tetragonal Al2 Cd2 Ni8 Zn5 in I4/mmm; DFT (r2SCAN); density 8.39 g/cm³; energy above competing phases 19 meV/atom; cohesive energy 3.47 eV/atom; states at Fermi level 0.42 per eV per atom